DFT results

Zn3CdHg2S6 (P1) | r²SCAN+SOC (remark: doubtful: it includes the strain energy of another functional's geometry) | E_f: -0.71 eV atom⁻¹